When Hf2TiNi2Pt2As4 in Pm is calculated with r2SCAN, the electrons per atom (filled shells, Hf 5d) is 3.1, the band centre from the Fermi level (filled shells, Hf 5d) is -3.52 eV, the electrons per atom (filled shells, Ti 3d) is 3.0, the band centre from the Fermi level (filled shells, Ti 3d) is -2.30 eV, the electrons per atom (filled shells, Ni 3d) is 8.9 and the band centre from the Fermi level (filled shells, Ni 3d) is -2.43 eV.
We ran r2SCAN on ScMg2CSb in P4/mmm and found that its states at the Fermi level is 0.097 per eV per atom.